DFT results

When MnIrCoAl (#129) is calculated with DFT (r2SCAN), the elastic stiffness constant C13 is 134.5 GPa, the elastic stiffness constant C33 is 263.1 GPa, the elastic stiffness constant C44 is 130.3 GPa, the max. atomic spin moment m_s is 3.540 μ_B, the element-resolved orbital moment for the most magnetic element is 0.035 μ_B and the Voigt-Reuss-Hill Poisson ratio ν_VRH is 0.268.